{"formula": "low-density non-crystalline InGaZnO4 (mass density 5.53 g/cm³)", "case": "O atom (bonded to 3 In and 1 Zn at 2.15 to 2.19 Å), melt-quench model no. 8, without defects", "xc": "r²SCAN with semicore states", "remark": "such values missed their lab check; a learned potential made the glass", "¹⁷O quadrupolar coupling constant C_Q [MHz]": 4.78}